Simulation summary

With LAK on r2SCAN geometries, we obtain for an In atom (bonded to 5 O; 3.15 Å from the defect) at interstitial H (charge +1; as a hydroxyl; nearest metals In at 2.5 Å, In at 2.6 Å, In at 2.8 Å, In at 2.9 Å and In at 2.9 Å) in a-In–Ga–Zn–O with cation ratio In:Ga:Zn = 10:1:1 (remark: such values missed their lab check, which had only other elements; a learned potential made the glass; the structure isn't a minimum in HSE06; includes a lasting rearrangement of the glass) a quadrupole coupling C_Q of ¹¹⁵In of 158 MHz.
With detailed balance with unit sticking on r2SCAN+rVV10//rev-vdW-DF2, we obtain for AlBr on Al-terminated gamma-TiAl(110) (remark: the same calculation in rev-vdW-DF2 missed its lab check on binding energies; the slab's lower magnetic state isn't used) a log10 of the desorption rate constant in s⁻¹ (200 °C) of -13.8, a log10 of the desorption rate constant in s⁻¹ (300 °C) of -8.7 and a log10 of the desorption rate constant in s⁻¹ (400 °C) of -5.1.
Calculations on pristine Hf-terminated (010) surface of CrB-type HfAl (cut leaving the top layer 1.00 Å over a (Al) layer, smallest surface repeat unit) with PBEsol + spin-orbit coupling + Boltzmann transport (remark: the same calculation in r2SCAN missed its lab check on pure metals) yield a diffuseness 1 - p of electron scattering (share of drift momentum lost, 0 if specular) of 0.072, an added resistivity times thickness per surface of a thick film (averaged over current directions) of 1.45 μΩ cm nm, an added resistivity times thickness per surface of a thick film (current along [100]) of 0.31 μΩ cm nm, an added resistivity times thickness per surface of a thick film (current along [001]) of 2.59 μΩ cm nm, a diffuseness 1 - p of electron scattering (share of drift momentum lost, 0 if specular) (before relaxation) of 0.055 and an added resistivity times thickness per surface of a thick film (if it were fully diffuse) of 20.05 μΩ cm nm.
With transition-state theory on r2SCAN+rVV10, we obtain for MoCl5 adsorbed on a full inhibitor layer of 1-hexene (bound by BuCHCH2 → C6H11* + ½ H2; 3.4 per nm²) on bare (110) face of tungsten (1.48 nm² surface unit cell) (remark: not checked against measurements; it binds more strongly between the inhibitors; the adsorbed precursor is ionized, so this holds only at about one per cell; with estimated vibrations) a Arrhenius activation energy of molecular desorption (400 °C) of 2.16 eV, a log10 of the prefactor of molecular desorption in s⁻¹ (400 °C) of 16.8, a log10 of the rate constant of molecular desorption in s⁻¹ (250 °C) of -4.0, a log10 of the rate constant of molecular desorption in s⁻¹ (400 °C) of 0.7 and a log10 of the rate constant of molecular desorption in s⁻¹ (550 °C) of 3.6.
Calculations on adsorbed H2 on bare Ir(111) (molecular adsorption, coverage 0.98 nm⁻²) with vdW-DF2 (remark: the same calculation in r2SCAN+rVV10 missed its lab check; at best metastable, as a reacted form is lower in r2SCAN+rVV10) yield an adsorption energy (negative if bound) of -0.05 eV.
With scalar-relativistic r2SCAN, we obtain for a two-atom system of uncharged Cu and Mo in free space (lowest state identified, negative values mean the molybdenum end is negative) a dipole moment (0.7 Å apart) of 3.66 D, a dipole moment (0.8 Å apart) of 4.06 D, a dipole moment (0.9 Å apart) of 4.30 D, a dipole moment (1 Å apart) of 4.27 D, a dipole moment (1.1 Å apart) of 4.09 D and a dipole moment (1.2 Å apart) of 3.87 D.
With HSE06 on r2SCAN geometries, we obtain for an O atom (bonded to 2 In and 2 Zn at 1.95 to 2.31 Å) in amorphous In-Ga-Zn oxide (In:Ga:Zn = 2:1:2) (defect-free, quenched sample 4) (remark: such values missed their lab check; a learned potential made the glass) a quadrupole coupling C_Q of ¹⁷O of 3.53 MHz.
Calculations on gaseous SbH(NHMe)2 (name: hydridobis(methylamido)antimony) with r2SCAN-D4//ωB97X-D3(BJ) (remark: not checked against measurements) yield a vertical ionization energy of 7.73 eV and an adiabatic ionization energy of 7.45 eV.
With DD-PBE0 on HSE06 geometries, we obtain for H_i-Sn_Si in alpha-quartz silicon(IV) oxide (charge 0, spin 1/2, about C1 symmetry, nucleus: Sn with 3 O at 1.94 to 2.01 Å, part of the defect and with the most spin) (remark: the isotropic part lacks core polarization) an isotropic ¹¹⁹Sn hyperfine coupling a of -14868 MHz and an axial ¹¹⁹Sn hyperfine coupling b (A∥ = a + 2b) of -299 MHz.
Calculations on C_Si-C_N in β-trisilicon tetranitride [P6_3/m] (charge +1, C1 symmetry, local vibrational mode: the 4th highest of 4, in a phonon gap) with r²SCAN (remark: the structure may be metastable in r2SCAN; may lie within the host's longitudinal optical band) yield an angle of the motion from the c axis (for the defect's C nearest to N) of 64 degrees.
With rev-vdW-DF2//r2SCAN+rVV10, we obtain for the reaction [C5H13O2Si]* + Mo(CO)6 → [C5H13O2Si]Mo(CO)5* + CO at a full inhibitor layer of trimethoxy(propyl)silane (bound by Si(nPr)(OMe)3 → SiC5H13O2* + CH2O* + ½ H2; 2.0 per nm²) on bare Mo(110) (1.54 nm² cell) (remark: not checked against measurements) a reaction energy (from the separated reactants to the adsorbed products) of -0.83 eV and a reaction energy (from the separated reactants to the separated products) of 1.05 eV.
With LDA, we obtain for wurtzite AlN with Dy on 8.33% of the cation sites (stress-free, one quasi-random Al44Dy4N48 cell, uniform polarization reversal through the layered hexagonal structure) (remark: not checked against measurements) a switching barrier of 183.7 meV per formula unit, an energy of the reversed state relative to the start, with the dopants left in place of 0.5 meV per formula unit and a spontaneous polarization (half the charge switched along c) of 128.2 μC/cm².
With PBE0-D3(BJ) on r2SCAN+rVV10 geometries, we obtain for the reaction Si-N + H2O → Si-OH + H-N of one molecule with one Si-N bond in hydrogenated amorphous silicon carbonitride (SiCN:H) with 21% H (modelled as Si46N32C26H28) (at one 1.79 Å bond picked as typical, with the attacked Si bonded to 3 N and 1 C, and the leaving N to 3 Si at angles of 116° and 120° to the bond) (remark: the same calculation in r2SCAN+rVV10 missed its lab check on reaction energies; the glass is a bond-switching model; this glass's gap and easiest reactions may be those of defects; the attacked bond doesn't fully break) a reaction energy (from the free gas and the empty glass, negative if favourable) of 0.43 eV.
With rev-vdW-DF2, we obtain for the surface reaction cyclo[C(CHCH)CHCHCHCH](ads) → cyclo[C(CHC)CHCHCHCH](ads) + H(ads) on Ru(10-11) a C-H distance in the transition state (breaking bond) of 1.61 Å, a magnitude of the transition state's imaginary frequency (rigid slab) of 852 cm-1, a net Bader charge on the adsorbate in the transition state of -0.86 e and a zero-point correction to the forward barrier of -0.13 eV.
Calculations on a free-standing (100) film of 8 cation layers cut from rock salt (Fm-3m) MgO (at +2% biaxial strain, bare) with r2SCAN+rVV10 (remark: not checked against measurements) yield a mean cation Bader charge in cation layer 1 (counted from the surface, mean of both faces) of 1.68 e, a mean cation Bader charge in cation layer 2 (counted from the surface, mean of both faces) of 1.67 e, a mean cation Bader charge in cation layer 3 (counted from the surface, mean of both faces) of 1.67 e and a mean cation Bader charge in cation layer 4 (counted from the surface, mean of both faces) of 1.67 e.
Calculations on TiO2 in the rutile structure with Al on 2 of the Ti sites and 1 O site left vacant in 12 formula units (lowest-energy configuration found, zero stress, space group Pm, axes of the ideal rutile cell with a ≤ b) with r2SCAN+rVV10 (remark: not checked against measurements) yield a lattice constant a of 4.557 Å, a lattice constant b of 4.557 Å, a lattice constant c of 2.944 Å, a volume per formula unit of 30.56 Å³ and a largest deviation of a cell angle from 90° of 1.3 degrees.
Calculations on gaseous Y(MeCp)3 (name: tris(methylcyclopentadienyl)yttrium) with binary-encounter-Bethe (BEB) theory on Hartree-Fock orbitals with an ωB97M-V threshold (remark: not checked against measurements; Hartree-Fock's electronic state may differ from DFT's) yield a total electron-impact ionization cross section at 8 eV of 0.264 Å², a total electron-impact ionization cross section at 10 eV of 2.17 Å², a total electron-impact ionization cross section at 12 eV of 4.65 Å², a total electron-impact ionization cross section at 15 eV of 8.58 Å², a total electron-impact ionization cross section at 20 eV of 17.5 Å² and a total electron-impact ionization cross section at 30 eV of 31.0 Å².
With RPBE//rev-vdW-DF2, we obtain for the dissociation of adsorbed COOH into adsorbed CO and OH on the Si-terminated (112) surface of tetragonal MoSi2 (remark: not checked against measurements) a reaction energy (each species adsorbed separately) of -0.95 eV.
Calculations on Si-site Mo at the Σ11 symmetric tilt grain boundary with (113) boundary plane and [1-10] tilt axis in fluorite CoSi2 (solute concentration at the boundary of 1 atom/0.94 nm²) with r²SCAN (remark: not checked against measurements) yield a segregation energy from a substitutional site in bulk CoSi2 (negative if bound) (most stable site) of -0.27 eV.
Calculations on Al(CH3)Br2 on the mixed aluminum/scandium-terminated Al3Sc (111) surface with RPBE//rev-vdW-DF2 (remark: the same calculation in rev-vdW-DF2 missed its lab check; some starts fell apart, so it may be short-lived) yield an adsorption energy (negative if bound) of -0.94 eV and a formation energy (against Al(s), HBr(g), CH4(g) and H2(g)) of -2.36 eV.
With harmonic transition-state theory on rev-vdW-DF2, we obtain for the reaction Ni(tmeda)Cl2* + Al(N(CH3)2)2* → Ni(tmeda)Cl* + Al(N(CH3)2)2Cl* on Al/Ni-terminated NiAl(110) (tmeda: tetramethylethylenediamine) (remark: this method missed its lab check on barriers; no saddle was found on the path) a log10 of the forward rate constant in s⁻¹ (200 °C, per site at unit coverages) of 10.7, a log10 of the forward rate constant in s⁻¹ (300 °C, per site at unit coverages) of 11.3, a log10 of the forward rate constant in s⁻¹ (400 °C, per site at unit coverages) of 11.7 and a log10 of the backward rate constant in s⁻¹ (300 °C, per site at unit coverages) of -2.2.
Calculations on L12 Al3Lu [Pm-3m] with GGA-PBEsol (remark: not checked against measurements) yield a ballistic conductance per area (across the (001) plane) of 0.602 ×10¹⁵ S/m², a ballistic conductance per area (across the (110) plane) of 0.598 ×10¹⁵ S/m², a ballistic conductance per area (across the (111) plane) of 0.574 ×10¹⁵ S/m² and a ballistic conductance per area (mean over all planes) of 0.595 ×10¹⁵ S/m².
With r²SCAN, we obtain for an interstitial In in porous organosilicate glass (SiCOH) (methyl:Si ratio 2:3) (net charge +1, mean of per-cell minimum-energy sites) (remark: this method missed its lab check; the glass is a bond-switching model) a distance from In to its nearest atom of 2.65 Å.
With r²SCAN, we obtain for Zn_i-Ag_Zn in zinc monoxide (ZnO) (charge +1, atom: Ag with 5 O at 2.12 to 2.59 Å and 5 Zn at 2.40 to 2.66 Å, part of the defect) a Bader charge of Ag (ground state) of 0.49 e.
Calculations on Zn/W co-substituted wurtzite GaN with cation-site fractions of 25% Zn and 8.33% W (stress-free, Ga32Zn12W4N48 SQS supercell, one configuration, monodomain) with r²SCAN (remark: not checked against measurements; the gap is narrow, which makes responses unsure) yield a piezoelectric constant e33 of 0.65 C/m², a piezoelectric constant e31 of -0.24 C/m², a piezoelectric constant e15 of -0.19 C/m² and a piezoelectric constant e31,f of a clamped film of -0.44 C/m².
With PBEsol ΔSCF on HSE06 geometries, we obtain for an O atom (bonded to 2 Si at 1.63 to 1.65 Å with an angle of 120°; 5.2 Å from the defect's centre; 1.9 Å into the Si from the interface) at interstitial H (charge 0; spin moment 1 μB; 0.4 Å into the Si from the interface) in a stack of Si4O5N2 on Si(001) (remark: atoms' shifts narrowly missed their lab check; one small model of the interface; includes this model's interface dipole) an initial-state part of the O 1s shift (relative to the mean line inside the amorphous Si4O5N2 without the defect) of -0.24 eV and a final-state (screening) part of the O 1s shift (relative to the mean line inside the amorphous Si4O5N2 without the defect) of -1.13 eV.
Calculations on the electron-induced heterolytic cleavage CF2ClI → CFClI⁺ + F⁻ in the gas phase with PBE0-D3(BJ)//ωB97X-D3(BJ) (remark: not checked against measurements) yield a thermochemical threshold energy at 0 K of 9.36 eV.
With r²SCAN, we obtain for an In atom (bonded to 5 O; 3.43 Å from the defect) at an O vacancy (charge +2; the missing O was bonded to 2 In and 1 Ga; nearest metals Ga at 2.5 Å, In at 2.5 Å, In at 2.6 Å, Ga at 2.7 Å and In at 3.4 Å) in a-InGaO (In:Ga = 1:1) (remark: such values missed their lab check, which had only other elements; a learned potential made the glass) a quadrupole coupling C_Q of ¹¹⁵In of 205 MHz and a field-gradient asymmetry η of 0.19.
With LAK on r2SCAN geometries, we obtain for a Zn atom (bonded to 4 O; 2.57 Å from the defect) at interstitial H (charge -1; as a hydroxyl; nearest metals Zn at 2.4 Å, Zn at 2.5 Å, Zn at 2.6 Å, In at 3.3 Å and Ga at 3.4 Å) in low-density a-InGaZnO4 (ρ = 5.53 g/cm³) (remark: such values missed their lab check; a learned potential made the glass; it may ionize in a larger cell; metals trap two of the electrons, and in HSE06 such forms are almost never as stable as charge +1; includes a lasting rearrangement of the glass) a quadrupole coupling C_Q of ⁶⁷Zn of -23.3 MHz.
Calculations on the aqueous cleavage of the B-O bond of B(OH)2-OSi(OH)3 (a cluster model of borosilicate glass) by water (helped by NH4⁺) (3 additional explicit H₂O, etchant at 1 mol L⁻¹, associative reaction path) with LC-ωPBE-D3(BJ)/SMD//B3LYP-D4 (remark: this method missed its lab check) yield a Gibbs energy barrier at 25 °C (largest rise from the reactants or any minimum reached first) of 61.0 kJ/mol and a log10 of the Eyring rate per bond in s⁻¹ (25 °C, 1 mol/L of etchant) of 2.1.
Calculations on S_Si in elemental silicon (Si) (charge +1, spin 1/2, about C3v symmetry, nucleus: Si with 4 Si at 2.35 to 2.37 Å, 2.35 Å from the atom with the most spin, mean of 9 alike) with DD-PBE0 on HSE06 geometries yield a net spin on the atom (in its Voronoi cell) of 0.009 electrons.
With rev-vdW-DF2, we obtain for pseudomorphic Pt on Ir(111) (remark: the same calculation in r2SCAN+rVV10 missed its lab check on wetting) an energy per atom to add monolayer 1 from the unstrained bulk metal (negative if it wets) of -0.36 eV, an energy per atom to add monolayer 2 from the unstrained bulk metal of -0.02 eV, an energy per atom to add monolayer 3 from the unstrained bulk metal of 0.06 eV, a change in surface energy from the first monolayer, against the bulk metal of -0.89 J/m² and an energy per atom to bury the first monolayer under the substrate's top layer of 0.59 eV.